r2SCAN on HSE06 geometries gives an interstitial yttrium atom (Yᵢ) in diamond cubic Si (charge +2, spin 1/2, about C3v symmetry, nucleus: Si with 4 Si at 2.33 to 2.54 Å and 1 Y at 2.87 Å, 2.87 Å from the atom with the most spin, mean of 3 alike) (remark: the isotropic part lacks core polarization) an isotropic ²⁹Si hyperfine coupling a of -10.6 MHz and an axial ²⁹Si hyperfine coupling b (A∥ = a + 2b) of -8.87 MHz.
HSE predicts that a substitutional magnesium impurity at the silicon site (Mg_Si) in 4H-SiC (4H polytype, charge 0, spin 1, on the quasi-cubic site of Si, about Cs symmetry, nucleus: Si with 4 C at 1.85 to 1.90 Å, 3.76 Å from the atom with the most spin, mean of 2 alike) (remark: the isotropic part lacks core polarization) has an isotropic ²⁹Si hyperfine coupling a of 13.7 MHz and an axial ²⁹Si hyperfine coupling b (A∥ = a + 2b) of -0.96 MHz.